orthorhombic CsVSe₃ in No. 20
functional: r2SCAN
lowest zone-centre optic mode frequency (negative when imaginary): 33.58 cm-1

tetragonal SrCu₂O₂ in No. 141, +1.6% axial strain along [110] at fixed cross-section
functional: PBEsol
lowest zone-centre optic mode frequency (negative when imaginary): 52.77 cm-1
direction-averaged optical dielectric constant: 6.209
direction-averaged n(0): 2.492